Calculated properties

Q: What does B3LYP-D4/C-PCM give for aqueous Sn(OH)-OSnOH (before any attack on the bond shown by the dash)?
A: The Sn-O bond distance (bond to the leaving group) is 2.017 Å.

Q: What does B3LYP-D4/C-PCM give for the first transition state in the aqueous cleavage of the Sn-O bond of Sn(OH)3-OSn(OH)3 (a cluster model of SnO2) by H3PO4 (1 further explicit water, etchant at 1 mol/L, a path on which the metal first binds the new group; at this point: Sn-O forms)?
A: The Sn-O bond distance (bond to the leaving group) is 1.953 Å, the modulus of the imaginary frequency ω<sub>i</sub> is 59 1/cm, the bond-forming Sn–O distance is 2.977 Å and the angle between the incoming and leaving groups at the reaction center is 87 °.